| formula | case | theory | remark | adsorption energy penalty vs. the clean surface (positive = weaker binding) [eV] |
|---|---|---|---|---|
| CH3OH adsorbed on Ru(0001) precovered with 2.9 CH2CHCH2 per nm² | 1.02 nm² cell | rev-vdW-DF2 | this method missed its lab check on clean surfaces; it binds differently on the clean surface | 0.20 |
| NH3 adsorbed on the (111) face of iridium already covered with 1.2 cyclopentadienyl ligands per square nanometer | 1.61 nm² cell | optB88-vdW//rev-vdW-DF2 | the same calculation in rev-vdW-DF2 missed its lab check on clean surfaces; the clean surface's cell may differ in width | 0.26 |
| C2H5 adsorbed on Mo(110) with a precoverage of 1.7 C6H6 nm⁻² | 1.75 nm² cell | optB88-vdW//rev-vdW-DF2 | the same calculation in rev-vdW-DF2 missed its lab check on clean surfaces; the clean surface's cell may differ in width | 0.13 |